Calculated properties

DFT-HSE06 predicts that N at the O position adjacent to Y at the Al position (NO–YAl) in corundum (aluminium oxide) (charge 0, spin 1/2, about C1 symmetry, nucleus: O with 3 Al at 1.81 to 1.96 Å and 1 Y at 2.06 Å, 4.22 Å from the atom with the most spin) has a l = 1 component of the spin population in the atom's PAW sphere of 0.012 electrons.